Relaxed structures from a DFT study of an Al vacancy near the interface of SiO2 on the polar faces of Al0.25Ga0.75N

They can include metastable forms and reference structures, such as a clean host or a free molecule. Learned potentials proposed many of the starting structures, and made any amorphous part.

A periodic cell (Al19Ga59H6N75O73Si33, charge -1), relaxed in r2SCAN:
265
Lattice="11.4786 0 0 -0.4415 11.4701 0 0.8757 -0.6175 24.9292" pbc="T T T"
O 2.406 5.651 0.059
N 2.238 8.832 0.427
N 8.419 7.206 0.535
N 4.57 11.061 0.536
N 9.283 4.193 0.643
N 6.078 4.722 0.556
N 5.527 8.286 0.557
N -0.078 6.522 0.687
N 1.814 0.38 0.834
N 7.215 1.861 0.839
N 4.708 5.289 0.78
N 7.808 10.382 0.84
N 10.371 1.185 0.925
N 4.094 2.573 0.912
N 1.049 3.437 0.869
N 10.694 9.583 0.867
Ga 1.733 7.066 1.149
Ga 7.816 5.439 1.233
Ga 4.097 9.277 1.205
Ga 6.741 0.056 1.315
Ga 3.688 0.784 1.29
Ga 2.997 4.098 1.335
Ga 11.093 4.698 1.292
Ga 10.135 7.774 1.34
Ga 7.157 8.584 1.344
Al 0.998 10.057 1.288
Al 0.603 1.7 1.445
Ga 8.971 2.414 1.388
Ga 5.856 3.066 1.459
Al 9.468 10.917 1.458
N 1.92 7.004 3.14
N 11.118 4.71 3.244
N 7.964 5.462 3.213
N 4.065 9.244 3.21
N 1.056 9.986 3.199
N 6.73 0.1 3.281
N 3.68 0.856 3.273
N 0.606 1.665 3.311
N 8.934 2.427 3.33
N 2.799 4.04 3.29
N 10.21 7.748 3.271
N 7.133 8.53 3.28
N 9.417 10.835 3.323
N 5.873 3.212 3.369
N 4.984 6.257 3.616
Ga 0.128 6.49 3.842
Al 2.353 8.748 3.833
Ga 1.915 0.338 3.867
Ga 10.298 1.168 3.913
Ga 7.163 1.889 3.942
Ga 4.082 2.68 3.898
Ga 1.028 3.48 3.873
Ga 9.335 4.24 3.888
Al 6.239 5.004 3.915
Al 3.271 5.779 3.87
Ga 8.429 7.228 3.899
Al 5.385 7.986 3.862
Ga 10.737 9.531 3.876
Ga 7.623 10.304 3.913
Ga 4.531 11.025 3.899
N 1.896 0.352 5.819
N 10.279 1.143 5.849
N 0.963 3.467 5.83
N 9.409 4.234 5.846
N 6.319 4.942 5.839
N 3.142 5.762 5.815
N 0.143 6.469 5.825
N 5.391 8.097 5.81
N 2.361 8.739 5.782
N 10.728 9.531 5.819
N 7.153 1.848 5.887
N 4.073 2.669 5.857
N 8.468 7.252 5.851
N 7.588 10.336 5.872
N 4.554 11.032 5.878
Ga 3.665 0.867 6.448
Ga 0.576 1.657 6.427
Ga 8.936 2.426 6.431
Ga 2.741 3.978 6.435
Al 11.149 4.71 6.418
Ga 4.971 6.263 6.357
Al 1.88 6.991 6.414
Ga 10.251 7.746 6.425
Al 4.099 9.276 6.436
Ga 1.02 10.034 6.421
Ga 9.386 10.814 6.423
Al 6.724 0.103 6.465
Ga 5.857 3.191 6.483
Ga 8.04 5.465 6.516
Ga 7.135 8.531 6.495
N 11.146 4.68 8.316
N 1.886 6.976 8.327
N 6.717 0.122 8.367
N 3.633 0.901 8.427
N 0.601 1.608 8.38
N 8.935 2.408 8.359
N 2.779 3.927 8.388
N 10.229 7.768 8.378
N 4.131 9.245 8.358
N 1.015 10.098 8.402
N 9.385 10.796 8.363
N 5.824 3.23 8.45
N 8.005 5.451 8.475
N 5.028 6.254 8.465
N 7.103 8.496 8.466
Ga 10.265 1.127 8.942
Al 4.083 2.692 8.942
Ga 0.075 6.474 8.923
Ga 2.344 8.771 8.895
Al 1.898 0.388 8.96
Ga 7.171 1.921 9.014
Ga 1 3.415 9.013
Ga 9.382 4.181 9.015
Ga 3.257 5.701 9.003
Ga 10.7 9.539 9.001
Ga 7.609 10.298 8.986
Ga 4.527 11.043 9.001
Al 6.28 4.967 9.115
Ga 8.472 7.244 9.095
Al 5.385 8.005 9.118
N 4.058 2.715 10.802
N 2.311 8.713 10.85
N 1.91 0.388 10.916
N 10.263 1.135 10.853
N 9.408 4.116 10.938
N 11.593 6.502 10.85
N 7.637 10.307 10.906
N 7.233 1.919 10.962
N 0.969 3.327 10.966
N 3.176 5.734 11.023
N 8.499 7.244 11.042
N 10.724 9.572 11.003
N 4.49 11.013 11.008
N 6.294 4.94 11.099
N 5.315 8.079 11.121
Al 1.839 6.963 11.166
Ga 3.715 0.955 11.346
Ga 1.048 10.05 11.344
Ga 6.744 0.133 11.525
Al 0.508 1.566 11.515
Al 8.99 2.379 11.549
Ga 11.174 4.689 11.514
Ga 9.372 10.852 11.498
Ga 5.811 3.095 11.598
Ga 2.721 3.902 11.664
Ga 8.139 5.417 11.687
Ga 10.282 7.742 11.726
Ga 7.182 8.548 11.664
Al 3.922 9.311 11.693
Ga 4.959 6.229 11.797
O 11.722 0.995 13.141
O 5.245 2.111 13.103
O 9.304 2.151 13.246
H 2.777 3.782 13.185
H 10.522 7.885 13.233
O 2.923 9.513 13.197
O 6.929 -0.091 13.291
O 11.417 5.165 13.25
O 8.733 5.312 13.406
O 7.552 8.914 13.43
O 5.031 6.126 13.636
O 9.105 11.056 13.685
Si 10.312 1.102 13.93
Si 7.53 10.408 14.013
Si 10.13 5.255 14.207
Si 5.349 2.334 14.702
Si 3.154 9.259 14.803
O 6.477 3.51 14.909
O 3.489 7.717 15.034
Si 4.303 6.329 15.061
O 4.427 10.188 15.078
O 3.845 2.686 15.206
O 10.241 3.997 15.222
O 10.184 6.541 15.236
O 3.135 5.205 15.265
O 10.686 1.46 15.465
O 5.82 1.099 15.628
O 7.034 10.486 15.559
O 1.258 3.226 15.671
Si 2.796 3.732 15.84
O 1.902 9.55 15.813
Si 5.521 10.994 15.93
Si 11.167 2.942 15.989
O 7.916 5.524 16.052
Si 7.269 4.021 16.221
O 5.283 6.41 16.393
Si 9.078 6.643 16.395
O 8.7 8.227 16.606
O 10.946 9.668 16.724
O 8.294 2.918 16.814
Si 1.018 9.398 17.173
O 3.067 3.792 17.415
O 6.138 4.168 17.381
Si 9.508 9.373 17.437
O 5.146 10.646 17.451
O 10.783 3.034 17.575
O 8.615 10.699 17.743
Si 5.764 5.688 17.791
O 9.63 6.203 17.862
O 1.113 7.948 17.951
Si 9.252 2.915 18.135
O 1.52 10.538 18.232
O 7.078 6.236 18.636
Si 3.225 4.626 18.767
O 4.505 5.627 18.792
O 9.92 8.871 18.93
Si 5.504 -0.395 19.001
O 9.109 1.552 18.969
O 1.935 5.578 18.966
Si 8.601 5.743 19.032
Si 8.57 0.04 19.088
O 4.548 0.916 19.145
O 8.778 4.13 19.118
Si 1.489 7.092 19.301
O 6.999 0.072 19.353
Si 1.76 -0.363 19.747
O 3.431 3.453 19.842
O 4.561 9.748 19.812
O 2.114 1.205 19.893
O 2.706 7.866 20.017
Si 3.596 1.866 20.073
O 11.274 10.846 20.18
Si 10.047 9.814 20.254
O 9.082 6.409 20.435
O 11.728 6.857 20.357
O 8.746 10.743 20.38
Si 3.372 9.152 20.746
O 2.256 10.327 20.808
Si 10.351 7.113 21.144
O 10.217 8.697 21.39
O 4.252 1.858 21.534
O 5.768 -0.308 22.014
O 3.678 8.683 22.278
Si 5.187 1.07 22.561
O 10.309 6.511 22.745
O 6.239 8.624 22.856
O 5.346 4.275 23.047
O 1.725 7.14 23.127
O 8.774 4.067 23.235
O 6.376 1.878 23.295
O 10.195 1.904 23.336
O 11.54 4.194 23.29
O 1.547 0.848 23.44
O 7.472 6.306 23.384
Ga 6.997 3.621 23.543
O 8.818 8.382 23.532
Ga 6.005 10.295 23.46
O 8.17 -0.563 23.555
Si 2.712 8.341 23.554
O 1.907 9.78 23.635
O 10.331 10.398 23.584
O 4.099 0.511 23.687
Ga 0.633 5.842 23.71
O 4.797 6.657 23.686
Si 10.167 3.44 23.767
Si 8.972 6.815 23.753
Si 6.259 7.377 23.823
Ga 11.292 0.619 23.889
Si 2.665 -0.133 24.004
Si 8.868 9.907 24.01
Si 4.789 5.139 24.278
H 8.054 1.211 24.744
H 5.097 1.998 24.833
H 1.951 2.798 24.775
H 11.496 9.064 24.777

A periodic cell (Al19Ga59H6N75O73Si33, charge +3), relaxed in HSE06:
265
Lattice="11.4786 0 0 -0.4415 11.4701 0 0.8757 -0.6175 24.9292" pbc="T T T"
O 2.806 5.509 0.444
N 2.313 8.843 0.382
N 8.546 7.309 0.548
N 4.594 11.148 0.538
N 9.35 4.237 0.635
N 0.046 6.531 0.636
N 5.594 8.342 0.606
N 1.892 0.472 0.827
N 7.158 2.094 0.809
N 0.943 3.398 0.811
N 10.771 9.671 0.828
N 7.825 10.498 0.838
N 10.353 1.212 0.891
N 4.097 2.762 0.897
N 5.348 5.405 1.179
Ga 1.842 7.099 1.161
Ga 4.143 9.359 1.198
Ga 6.755 0.182 1.299
Ga 3.747 0.883 1.304
Ga 11.153 4.755 1.306
Ga 10.317 7.871 1.331
Al 1.087 10.123 1.253
Ga 8.988 2.451 1.395
Ga 2.663 3.881 1.446
Ga 8.302 5.621 1.383
Ga 7.235 8.703 1.354
Al 0.566 1.667 1.452
Ga 5.812 3.275 1.51
Al 9.501 10.958 1.459
N 4.819 6.199 2.016
N 1.98 7.046 3.148
N 11.184 4.749 3.239
N 8.074 5.517 3.245
N 10.294 7.794 3.248
N 4.118 9.279 3.199
N 1.124 10.033 3.164
N 6.779 0.155 3.255
N 3.738 0.921 3.26
N 0.639 1.692 3.301
N 8.981 2.464 3.32
N 2.814 4.053 3.324
N 5.107 6.207 3.315
N 7.192 8.562 3.28
N 9.467 10.86 3.313
N 5.922 3.263 3.381
Ga 1.967 0.375 3.881
Ga 10.34 1.181 3.948
Al 3.176 5.793 3.93
Ga 0.173 6.533 3.888
Al 5.454 8.134 3.891
Al 2.398 8.807 3.857
Ga 10.814 9.586 3.896
Ga 7.679 10.367 3.937
Ga 4.584 11.085 3.917
Ga 7.226 1.908 3.968
Ga 4.128 2.698 3.969
Ga 1.023 3.474 3.959
Ga 9.445 4.234 3.954
Al 6.428 4.949 3.99
Ga 8.534 7.328 3.958
N 1.956 0.386 5.807
N 6.359 5.013 5.829
N 3.251 5.803 5.787
N 0.21 6.495 5.831
N 5.435 8.065 5.764
N 2.418 8.775 5.773
N 10.797 9.566 5.816
N 10.336 1.167 5.86
N 7.206 1.889 5.885
N 4.132 2.7 5.876
N 1.012 3.492 5.864
N 9.465 4.262 5.867
N 8.546 7.295 5.868
N 7.639 10.366 5.871
N 4.615 11.055 5.863
Al 1.945 7.034 6.437
Al 6.778 0.135 6.5
Ga 3.713 0.882 6.494
Ga 0.636 1.663 6.493
Ga 8.997 2.439 6.482
Ga 5.915 3.222 6.522
Ga 2.795 4 6.479
Al 11.208 4.743 6.478
Ga 5.032 6.293 6.524
Ga 10.335 7.798 6.489
Ga 7.194 8.564 6.524
Al 4.153 9.299 6.452
Ga 1.081 10.079 6.471
Ga 9.451 10.833 6.472
Ga 8.112 5.512 6.559
N 11.204 4.707 8.343
N 1.95 6.997 8.314
N 4.198 9.268 8.349
N 6.777 0.148 8.379
N 3.692 0.925 8.426
N 0.673 1.615 8.416
N 8.996 2.423 8.381
N 5.885 3.264 8.447
N 2.83 3.96 8.39
N 10.306 7.809 8.414
N 1.092 10.133 8.416
N 9.462 10.805 8.388
N 8.059 5.48 8.479
N 5.08 6.281 8.486
N 7.155 8.52 8.463
Ga 2.402 8.795 8.927
Ga 10.331 1.137 8.994
Ga 7.229 1.943 9.046
Al 4.134 2.712 8.959
Ga 9.44 4.2 9.047
Ga 0.144 6.5 8.97
Ga 7.681 10.325 9.018
Ga 4.578 11.077 9.041
Al 1.981 0.406 9.07
Ga 1.05 3.427 9.06
Ga 3.293 5.725 9.052
Ga 8.541 7.278 9.126
Ga 10.804 9.578 9.104
Al 6.341 4.987 9.157
Al 5.44 8.046 9.162
N 4.106 2.759 10.783
N 2.38 8.716 10.843
N 10.322 1.145 10.883
N 9.454 4.134 10.944
N 0.181 6.515 10.884
N 7.718 10.321 10.919
N 2.02 0.418 11.009
N 7.273 1.943 10.981
N 1.01 3.34 10.99
N 3.224 5.757 11.019
N 4.546 11.05 11.012
N 6.335 4.96 11.101
N 8.56 7.267 11.05
N 5.362 8.103 11.137
N 10.853 9.609 11.088
Al 1.898 6.988 11.212
Ga 6.811 0.136 11.524
Ga 3.832 1.036 11.534
Al 0.571 1.565 11.571
Al 9.044 2.395 11.567
Ga 5.838 3.11 11.587
Ga 11.215 4.7 11.554
Ga 1.205 10.078 11.599
Ga 9.455 10.86 11.571
Ga 2.768 3.923 11.658
Ga 8.179 5.435 11.686
Ga 7.239 8.566 11.677
Al 3.96 9.357 11.656
Ga 4.996 6.242 11.817
Ga 10.351 7.769 11.764
O 5.075 1.975 13.02
O 2.671 9.71 13.101
O 11.731 0.956 13.174
H 2.822 3.816 13.177
O 6.946 -0.072 13.286
O 9.333 2.144 13.25
O 11.376 5.16 13.289
H 10.556 7.871 13.284
O 8.691 5.267 13.401
O 7.562 8.921 13.435
O 5.011 6.043 13.635
O 9.101 11.05 13.692
Si 10.316 1.089 13.953
Si 7.522 10.41 14.017
Si 10.073 5.229 14.222
Si 5.188 2.24 14.642
O 3.294 7.667 14.646
Si 2.993 9.239 14.679
O 6.358 3.379 14.808
O 4.371 10.026 14.898
Si 4.162 6.328 14.976
O 3.702 2.666 15.113
O 10.144 3.977 15.238
O 3.017 5.195 15.221
O 10.075 6.519 15.237
O 5.595 0.98 15.548
O 10.633 1.437 15.493
O 6.943 10.461 15.533
O 1.141 3.229 15.685
Si 2.681 3.718 15.788
O 1.827 9.474 15.779
Si 5.391 10.882 15.811
Si 11.062 2.931 16.019
O 7.744 5.513 15.958
Si 7.106 4.003 16.112
Si 8.922 6.598 16.345
O 5.055 6.515 16.363
O 8.558 8.179 16.579
O 10.843 9.558 16.651
O 8.123 2.937 16.777
Si 0.903 9.286 17.109
O 5.928 4.205 17.209
O 4.957 10.496 17.308
O 2.992 3.749 17.354
Si 9.405 9.31 17.374
O 10.615 3.014 17.59
Si 5.588 5.707 17.7
O 8.554 10.662 17.676
O 9.446 6.127 17.817
O 1.012 7.827 17.863
Si 9.069 2.892 18.096
O 1.378 10.397 18.202
O 6.908 6.194 18.586
Si 3.114 4.562 18.71
O 4.371 5.584 18.753
Si 4.916 10.959 18.838
O 8.888 1.52 18.911
O 9.815 8.823 18.879
Si 8.428 -0.015 18.987
O 4.419 0.815 18.988
O 1.801 5.473 18.96
Si 8.42 5.688 18.98
O 8.576 4.076 19.123
O 6.85 -0.067 19.221
Si 1.374 7.002 19.222
Si 1.631 -0.476 19.694
O 4.431 9.668 19.713
O 1.977 1.099 19.773
O 3.335 3.359 19.763
Si 3.452 1.76 19.889
O 2.581 7.776 19.954
Si 9.899 9.778 20.187
O 11.162 10.763 20.195
O 11.607 6.835 20.301
O 8.611 10.722 20.304
O 8.943 6.327 20.406
Si 3.262 9.06 20.648
O 2.148 10.234 20.765
Si 10.214 7.092 21.027
O 10 8.65 21.338
O 4.08 1.682 21.376
O 5.074 10.918 22.046
O 3.625 8.545 22.179
Si 5.102 0.949 22.32
O 6.524 1.717 22.521
O 10.274 6.533 22.713
Ga 7.165 3.291 22.902
O 6.15 8.554 22.92
O 1.617 7.277 23.183
O 8.731 3.996 23.315
O 11.518 4.245 23.268
O 10.21 1.915 23.372
Ga 5.978 10.258 23.448
O 1.594 0.93 23.475
O 7.564 6.285 23.482
Si 2.707 8.407 23.495
O 10.316 10.428 23.541
O 8.111 -0.522 23.578
Ga 12.057 5.918 23.636
O 8.759 8.442 23.593
O 2.071 9.909 23.632
O 4.177 0.75 23.703
O 5.652 3.854 23.695
Ga 11.341 0.619 23.84
Si 10.204 3.447 23.757
O 5.018 6.381 23.826
Si 9.035 6.896 23.757
Si 6.345 7.345 23.889
Si 2.77 -0.002 23.998
Si 8.857 9.985 24.002
Si 5.146 5.017 24.627
H 8.046 1.369 24.721
H 1.867 2.724 24.72
H 11.555 9.144 24.74
H 4.978 2.148 24.811

A periodic cell (Al19Ga59H6N75O73Si33, charge +2, net moment 1 μB), relaxed in HSE06:
265
Lattice="11.4786 0 0 -0.4415 11.4701 0 0.8757 -0.6175 24.9292" pbc="T T T"
H 4.185 2.719 0.009
N 2.345 8.805 0.376
N 8.541 7.159 0.471
N 3.177 5.565 0.614
N 0.2 6.396 0.643
N 5.491 8.087 0.618
N 4.622 11.114 0.601
N 9.454 4.123 0.654
O 6.462 4.764 0.677
N 1.902 0.397 0.838
N 7.258 1.875 0.828
N 1.037 3.309 0.845
N 10.806 9.542 0.814
N 7.814 10.303 0.817
N 10.368 1.087 0.903
N 4.184 2.677 1.011
Ga 1.991 6.968 1.178
Ga 10.368 7.688 1.189
Ga 4.147 9.288 1.163
Ga 6.826 0.056 1.349
Ga 11.215 4.663 1.309
Ga 8.171 5.413 1.265
Ga 7.204 8.497 1.276
Al 1.105 10.028 1.258
Ga 3.746 0.834 1.36
Ga 9.046 2.364 1.392
Ga 2.78 3.934 1.439
Al 9.512 10.814 1.414
Al 0.58 1.598 1.454
Ga 5.96 3.131 1.468
N 4.524 5.817 2.906
N 8.165 5.423 3.211
N 1.922 7.013 3.202
N 10.295 7.716 3.169
N 7.242 8.517 3.238
N 4.131 9.229 3.2
N 1.143 9.964 3.173
N 6.8 0.07 3.289
N 3.74 0.853 3.302
N 0.622 1.576 3.309
N 9.003 2.381 3.333
N 11.221 4.662 3.26
N 5.487 6.345 3.314
N 9.485 10.771 3.286
N 5.959 3.201 3.37
N 2.74 3.891 3.368
Ga 10.824 9.485 3.845
Ga 1.965 0.296 3.887
Ga 10.338 1.079 3.932
Ga 9.491 4.16 3.926
Al 2.891 5.628 3.944
Ga 0.127 6.477 3.857
Ga 8.561 7.236 3.888
Al 5.542 8.235 3.912
Al 2.408 8.737 3.867
Ga 7.727 10.289 3.914
Ga 4.586 11.034 3.923
Ga 7.251 1.832 3.965
Ga 4.143 2.651 3.953
Ga 0.993 3.338 3.958
Al 6.612 4.808 3.987
N 1.959 0.323 5.819
N 6.369 4.955 5.805
N 3.234 5.735 5.768
N 0.205 6.431 5.825
N 8.552 7.232 5.83
N 5.444 8.027 5.766
N 2.427 8.721 5.789
N 10.802 9.495 5.789
N 10.336 1.091 5.857
N 7.213 1.826 5.887
N 4.145 2.64 5.875
N 1.004 3.413 5.878
N 9.467 4.195 5.86
N 7.65 10.298 5.861
N 4.622 10.996 5.874
Al 1.936 6.981 6.426
Al 6.79 0.071 6.488
Ga 3.717 0.826 6.483
Ga 0.631 1.592 6.49
Ga 9.007 2.375 6.465
Ga 5.919 3.159 6.508
Ga 2.792 3.922 6.465
Al 11.208 4.678 6.462
Ga 8.13 5.46 6.539
Ga 5.028 6.235 6.474
Ga 10.333 7.735 6.463
Ga 7.218 8.499 6.511
Al 4.152 9.249 6.457
Ga 1.078 10.015 6.459
Ga 9.461 10.76 6.456
N 11.203 4.653 8.334
N 1.949 6.946 8.307
N 6.781 0.093 8.372
N 3.692 0.872 8.423
N 0.669 1.558 8.418
N 8.997 2.368 8.371
N 5.886 3.214 8.437
N 2.828 3.904 8.382
N 10.302 7.757 8.398
N 4.197 9.218 8.353
N 1.089 10.078 8.412
N 9.463 10.747 8.379
N 8.059 5.43 8.465
N 5.077 6.23 8.452
N 7.159 8.466 8.453
Al 4.134 2.66 8.944
Ga 0.139 6.447 8.946
Ga 2.4 8.745 8.918
Ga 10.328 1.081 8.981
Ga 7.23 1.892 9.029
Ga 1.047 3.372 9.045
Ga 9.439 4.146 9.026
Ga 3.293 5.672 9.025
Ga 7.682 10.271 9.006
Ga 4.58 11.029 9.028
Al 1.979 0.352 9.058
Al 6.337 4.94 9.133
Ga 8.541 7.228 9.111
Al 5.441 7.994 9.139
Ga 10.802 9.524 9.089
N 4.103 2.712 10.771
N 2.377 8.67 10.842
N 10.314 1.099 10.874
N 9.448 4.09 10.926
N 0.175 6.472 10.861
N 7.715 10.277 10.913
N 2.014 0.374 11.001
N 7.269 1.9 10.967
N 1.005 3.294 10.982
N 3.221 5.71 10.994
N 8.556 7.227 11.039
N 4.546 11.008 11.002
N 6.325 4.921 11.085
N 5.361 8.063 11.116
N 10.85 9.566 11.077
Al 1.894 6.939 11.184
Ga 6.81 0.095 11.512
Ga 3.826 0.989 11.514
Ga 11.211 4.657 11.531
Al 0.563 1.519 11.56
Al 9.038 2.353 11.551
Ga 5.835 3.067 11.572
Ga 2.765 3.879 11.639
Al 3.961 9.318 11.64
Ga 1.201 10.036 11.586
Ga 9.452 10.816 11.558
Ga 8.173 5.393 11.66
Ga 10.351 7.725 11.743
Ga 7.234 8.525 11.672
Ga 4.985 6.209 11.792
O 5.078 1.956 13.017
O 2.684 9.71 13.09
O 11.714 0.911 13.165
O 9.325 2.114 13.236
H 2.826 3.786 13.16
O 6.927 -0.101 13.277
O 11.373 5.142 13.26
H 10.559 7.837 13.261
O 8.684 5.229 13.373
O 7.533 8.893 13.435
O 4.964 6.09 13.616
O 9.078 11.021 13.706
Si 10.301 1.058 13.947
Si 7.494 10.383 14.021
Si 10.069 5.223 14.19
Si 5.195 2.244 14.634
O 3.231 7.689 14.683
Si 2.966 9.269 14.683
O 6.359 3.391 14.777
O 4.345 10.037 14.942
Si 4.119 6.352 14.962
O 3.71 2.675 15.106
O 10.151 3.985 15.217
O 2.993 5.199 15.193
O 10.061 6.538 15.171
O 10.627 1.437 15.478
O 6.905 10.441 15.536
O 5.603 0.993 15.556
O 1.145 3.214 15.66
Si 2.678 3.722 15.772
O 1.795 9.575 15.759
Si 5.369 10.894 15.845
O 7.728 5.557 15.899
Si 11.062 2.932 15.996
Si 7.106 4.041 16.073
O 5.022 6.54 16.337
Si 8.912 6.646 16.282
O 8.575 8.236 16.515
O 10.817 9.686 16.625
O 8.127 2.981 16.738
Si 0.873 9.414 17.096
O 5.919 4.235 17.163
O 2.987 3.769 17.337
Si 9.381 9.382 17.339
O 4.931 10.548 17.36
O 10.62 3.033 17.563
O 8.489 10.708 17.65
Si 5.571 5.731 17.666
O 9.438 6.17 17.741
O 0.986 7.948 17.824
Si 9.069 2.942 18.066
O 1.352 10.531 18.193
O 6.894 6.242 18.515
Si 3.074 4.621 18.677
O 4.361 5.603 18.726
O 1.771 5.559 18.847
O 9.806 8.898 18.833
Si 5.335 -0.397 18.877
O 8.889 1.569 18.878
Si 8.413 5.748 18.916
Si 8.408 0.045 18.974
O 4.4 0.932 18.988
O 8.576 4.138 19.061
O 6.83 0.037 19.241
Si 1.347 7.082 19.161
Si 1.597 -0.412 19.721
O 3.237 3.441 19.764
O 2.624 7.817 19.835
O 2.036 1.129 19.948
Si 3.478 1.867 19.942
O 4.421 9.859 19.873
O 11.591 6.931 20.226
Si 9.877 9.827 20.162
O 11.104 10.867 20.155
O 8.914 6.442 20.294
O 8.573 10.754 20.276
Si 3.209 9.081 20.635
O 2.036 10.185 20.761
Si 10.197 7.125 21.006
O 4.314 1.909 21.342
O 9.992 8.703 21.301
O 3.593 8.56 22.139
O 10.176 6.48 22.544
Si 4.983 1.739 22.736
O 6.259 0.826 22.914
O 2.868 4.624 23.104
O 5.93 8.708 23.172
O 8.891 4.141 23.31
O 11.569 4.205 23.254
O 1.581 7.283 23.254
O 10.156 1.882 23.382
O 5.384 3.474 23.372
O 5.044 6.181 23.393
O 7.457 6.183 23.421
O 1.45 0.835 23.473
O 8.623 8.262 23.538
Si 2.7 8.389 23.496
O 7.812 10.824 23.484
Ga 1.306 5.498 23.612
O 2.139 9.922 23.596
O 10.359 10.244 23.614
Ga 6.038 10.532 23.599
O 3.921 0.989 23.711
Si 9.055 6.723 23.669
Si 10.283 3.424 23.77
Ga 7.163 4.296 23.756
Ga 11.207 0.519 23.852
Si 4.236 4.852 23.86
Si 6.175 7.29 23.868
Si 2.669 0 24.025
Si 8.879 9.779 23.984
H 8.153 1.232 24.734
H 11.609 9.031 24.726
H 1.932 2.665 24.753
